DFT results

- perovskite SrTiO3:Ba (4 Ba_Sr per 8 f.u.), one quasi-random cell, (111) film clamped to the lattice of SrRuO3, space group Cc: DFT (LDA) (remark: not checked against measurements; for one orientation of the dopants) elastic strain energy relative to the stress-free state 11.9 meV per formula unit, ⟨σ∥⟩ (tension positive) -3.6 GPa, externally imposed biaxial lattice strain (tension taken as positive) -0.94 %
- perovskite PbTiO3, (111) film at -2% biaxial strain, space group P1: DFT-PBEsol (remark: not checked against measurements; functionals give different space groups) elastic strain energy relative to the stress-free state 28.8 meV per formula unit, ⟨σ∥⟩ (tension positive) -2.2 GPa
- perovskite KNbO3, (110) film at +2% biaxial strain, space group Cm: r2SCAN+rVV10 (remark: not checked against measurements; functionals give different space groups; one mode may be slightly unstable) elastic strain energy relative to the stress-free state 37.5 meV per formula unit, ⟨σ∥⟩ (tension positive) 4.6 GPa